Calculated properties

ZnO, sodium replacing zinc complexed with nitrogen replacing oxygen, charge +2, C1 symmetry, local vibrational mode: the highest of 2, mainly a stretch of O-N
functional: PBEsol at r²SCAN's lattice
remark: its lab check passed, but had no case like this
harmonic wavenumber: 1419 cm-1

clean Si0.5Ge0.5(001)-2×1, band of the Si-H stretch of SiH3 bonded to Si (the lower in wavenumber of 2 such; one mode per cell) at the reacting site after the step Si2H6(g) → Si2H5* + H* (at the two atoms of one dimer (bare Si and bare Si)), 2.5 nm² cell
functional: GGA-PBEsol
remark: the product may have lower forms
harmonic wavenumber: 2051 cm-1

hydroxylated α-Al2O3(0001) (15.3 bridging OH/nm²), loss peak (mostly the O-H stretch of weakly hydrogen-bonded OH bonded to two Al; the higher in wavenumber of 2 such) in the infrared difference spectrum (after less before, reacting groups only, field normal to the surface, 20 cm-1 line width) of the step O-H* + O-SiMe2(NMe2)* → (O)2SiMe2* + HNMe2 (earlier: SiMe2(NMe2)2 binds at O-H and loses NMe2 as HNMe2), 1.4 nm² cell
functional: r²SCAN+rVV10
remark: such values missed their lab check in r2SCAN+rVV10; the product may have lower forms
harmonic wavenumber: 3894 cm-1

hydroxyl-terminated hexagonal La2O3(0001) with a surface OH density of 10.0 nm⁻², band of the antisymmetric La-O stretch of OH bonded to three La (mixed with the bend of OH bonded to three La; 2 modes per cell) at the reacting site after the step O-H* + MoO2Cl2 → O-MoO2Cl* + HCl, 1.2 nm² cell
functional: r²SCAN+rVV10
remark: such values missed their lab check in r2SCAN+rVV10; one of several forms of this termination; the product may have lower forms; less sure, as it couples to atoms that were held
harmonic wavenumber (intensity-weighted mean): 411 cm-1

GaN, silicon replacing gallium complexed with cadmium replacing gallium, charge 0, C1 symmetry, local vibrational mode: the 3rd highest of 10 found about its light atoms, mainly a stretch of N-Si
functional: PBEsol at r²SCAN's lattice
remark: the defect has a further local mode, which wasn't calculated; may lie within the host's longitudinal optical band
harmonic wavenumber: 748 cm-1

silicon (001) (clean, 2x1 reconstruction), band of the wag of SiH2 bonded to C and Ge (mixed with the rock of CH3 bonded to Si; Si-C stretch of CH3 bonded to Si; one mode per cell) at the reacting site after the step SiH3CH3(g) → SiH2CH3* + H* (at neighbouring atoms of two dimers in one row (bare Ge and bare Ge)), 2.4 nm² cell
functional: rev-vdW-DF2
remark: the product may have lower forms
harmonic wavenumber: 645 cm-1

alpha-cristobalite SiO2 (101) surface carrying 4.9 × 10¹⁴ single silanols/cm², band of the rock of CH3 bonded to Si (mixed with the antisymmetric Si-C stretch of CH3 bonded to Si; the 2nd highest in wavenumber of 3 such; 2 modes per cell) at the reacting site before the step O-SiMe3* + Sn(NMe2)4 → O-Sn(NMe2)3* + SiMe3(NMe2) (earlier: SiMe3(NMe2) binds at O-H and loses NMe2 as HNMe2), 1.6 nm² cell
functional: GGA-PBEsol
remark: such values missed their lab check in r2SCAN+rVV10
harmonic wavenumber (intensity-weighted mean): 740 cm-1

4H-SiC(0001) with one Si–OH bond at every outermost Si atom, band of the rock of CH3 bonded to Si (mixed with the Si-O stretch of OH bonded to Si; the highest in wavenumber of 3 such; 3 modes per cell) at the reacting site after the step O-H* + SiMe3(NMe2) → O-SiMe3* + HNMe2, 1.0 nm² cell
functional: GGA-PBEsol
remark: an idealized termination; the product may have lower forms
harmonic wavenumber (intensity-weighted mean): 819 cm-1

β-phase Si3N4 (0001) surface with areal densities of 6.0 NH2/nm² and 6.0 NH/nm², band of the Mo-N stretch of N bonded to two C and Mo (mixed with the skeletal bend at C bonded to three C and N; the lower in wavenumber of 2 such; one mode per cell) at the reacting site after the step N-H* + Mo(NtBu)2(NMe2)2 → N-Mo(NtBu)2(NMe2)* + HNMe2, 1.5 nm² cell
functional: r²SCAN+rVV10
remark: such values missed their lab check in r2SCAN+rVV10; the product may have lower forms; less sure, as it couples to atoms that were held
harmonic wavenumber: 541 cm-1
harmonic wavenumber with D in place of H: 486 cm-1

hydroxyl-terminated monoclinic HfO2(-111) with 2.3 terminal and 2.3 bridged OH per nm², loss peak (mostly the bend of OH bonded to two Hf) in the infrared difference spectrum (after less before, reacting groups only, field normal to the surface, 20 cm-1 line width) of the step O-H* + ZrCl4 → O-ZrCl3* + HCl, 1.3 nm² cell
functional: r²SCAN+rVV10
remark: such values missed their lab check in r2SCAN+rVV10; the product may have lower forms
harmonic wavenumber: 1078 cm-1

HfZrO4 (Pc), yttrium replacing zirconium complexed with nitrogen replacing oxygen, polar orthorhombic phase, Hf and Zr in alternate (001) planes, charge +1, at a 3-fold site of O, C1 symmetry, local vibrational mode: the only one, mainly a stretch of O-N
functional: HSE06 at r²SCAN's lattice
remark: its lab check passed, but had no case like this
harmonic wavenumber: 1148 cm-1

2H-MoS2 (P63/mmc), tantalum replacing molybdenum complexed with nitrogen replacing sulfur, 2H polytype, at the measured lattice, charge -1, Cs symmetry, local vibrational mode: the highest of 3, mainly a stretch of Ta-N
functional: HSE
harmonic wavenumber: 614 cm-1

adsorbate-free Mo(110), band of the antisymmetric C-H stretch of CH3 bonded to three Mo (the lower in wavenumber of 2 such; one mode per cell) at the reacting site after the step AlMe3 → AlMe2* + Me*, 1.1 nm² cell
functional: rev-vdW-DF2
remark: such values missed their lab check in r2SCAN+rVV10; the product may have lower forms
harmonic wavenumber: 2693 cm-1

amorphous InGaZnO4 with 6.9 OH per nm², band of the symmetric Si-Cl stretch of Cl bonded to Si (mixed with the Si-Si stretch of Si bonded to three Cl and Si; the highest in wavenumber of 3 such; one mode per cell) at the reacting site after the step O-H* + Si2Cl6 → O-Si(SiCl3)Cl2* + HCl (SiCl3 = trichlorosilyl), 1.2 nm² cell
functional: rev-vdW-DF2
remark: such values missed their lab check in r2SCAN+rVV10; one small patch, and a learned potential made the glass; the product may have lower forms
harmonic wavenumber: 586 cm-1

zinc-blende GaAs (F-43m), As on Ga's site next to C on As's site, charge 0, C3v symmetry, local vibrational mode: the highest of 2, 2-fold degenerate
functional: r²SCAN
harmonic wavenumber: 525 cm-1
harmonic wavenumber (64-site cell, one k-point): 517 cm-1
harmonic wavenumber (¹³C in place of ¹²C at the defect's C): 506 cm-1

bare Ru(0001), band of the rock of CH3 bonded to N (mixed with the antisymmetric N-C stretch of CH3 bonded to N; the 3rd highest in wavenumber of 3 such; 2 modes per cell) at the reacting site before the step SiMe3* → SiMe2* + Me* (earlier: SiMe3(NMe2) dissociates at its bond to NMe2), 1.0 nm² cell
functional: rev-vdW-DF2
remark: such values missed their lab check in r2SCAN+rVV10
harmonic wavenumber (intensity-weighted mean): 1022 cm-1

cubic Y2O3 (Ia-3), oxygen interstitial complexed with zirconium replacing yttrium, charge +1, C1 symmetry, local vibrational mode: the only one, mainly a stretch of O-O
functional: r²SCAN
remark: its lab check passed, but had no case like this
harmonic wavenumber: 918 cm-1
harmonic wavenumber (¹⁸O in place of ¹⁶O at the defect's O): 895 cm-1
harmonic wavenumber (¹⁸O in place of ¹⁶O at an O 1.48 Å from the defect's O): 891 cm-1

zinc-blende InP (F-43m), C on P's site next to P on In's site, charge -1, C3v symmetry, local vibrational mode: the 6th highest of 6, mostly of atoms other than the defect's C and P, 2-fold degenerate, in a phonon gap
functional: r²SCAN
remark: its lab check passed, but had no case like this
harmonic wavenumber: 188 cm-1

AlN(0001) with Al on-top site coverages θ(NH2) = 0.75 and θ(NH3) = 0.25, band of the wag of NH2 bonded to Al (mixed with the rock of NH2 bonded to Al; Al-N stretch of NH2 bonded to Al; the highest in wavenumber of 4 such; one mode per cell), 1.0 nm² cell
functional: GGA-PBEsol
remark: the slab has an unscreened polarization field
harmonic wavenumber: 745 cm-1

bare Cu(111), band of the N-C stretch of C bonded to two C and N (mixed with the C-C stretch of CH bonded to two C; one mode per cell) at the reacting site after the step aniline → NHPh* + H* (aniline dissociates at a bond to H), 0.9 nm² cell
functional: GGA-PBEsol
remark: such values missed their lab check in r2SCAN+rVV10; the product may have lower forms
harmonic wavenumber: 1224 cm-1